gas-phase ligand exchange Cu(P(CH3)3)(acac) + AlH3 → CuH(P(CH3)3) + AlH2(acac), acac: acetylacetonate | ωB97M-V//ωB97X-D3(BJ) (remark: not checked against measurements) | enthalpy of the singlet transition state for step 2 of 2 relative to the separated reactants at 298 K: -159.9 kJ/mol
MoF6 + TiCl4 → MoClF5 + TiCl3F (gas-phase ligand exchange) | ωB97M-V//ωB97X-D3(BJ) (ωB97X-V for some structures) (remark: not checked against measurements) | enthalpy of the singlet transition state for step 1 of 2 relative to the separated reactants at 298 K: 38.9 kJ/mol
Rh(CH2CHCH2)(CO)2 + BH3 → RhH(CO)2 + BH2CH2CHCH2 (gas-phase ligand exchange) | PW6B95-D3(BJ)//ωB97X-D3(BJ) (remark: not checked against measurements) | enthalpy of the singlet transition state for step 1 of 2 relative to the separated reactants at 298 K: -14.4 kJ/mol
reaction Ir(CH2CHCH2)(CO)3(g) + Si2H6(g) → Ir(SiH3)(CO)3(g) + SiH3CH2CHCH2(g) | PBE0-D3(BJ)//ωB97X-D3(BJ) (remark: not checked against measurements; DFT didn't confirm the whole path; part of the path wasn't followed, so the barrier may be higher) | enthalpy of the singlet transition state for step 2 of 2 relative to the separated reactants at 298 K: 65.8 kJ/mol